Simulation summary

crystal, symmetry, method, result
rhombohedral ordered Zn₀.₂₅Hg₀.₇₅S, #160, DFT (LDA), elastic constant C44 16.88 GPa; Poisson's ratio (Hill average) 0.376; longitudinal speed of sound in a polycrystal 3.610 km/s; transverse speed of sound in a polycrystal 1.611 km/s; elastic Debye temperature 189.9 K
rhombohedral Cd₄Mg₃Se₂Te₅, #160, AM05, mean electron mass 0.12 electron masses